{"compound": "cubic NbSrO₃", "method": "r2SCAN+rVV10", "shear modulus [GPa]": 92, "Young's modulus [GPa]": 238}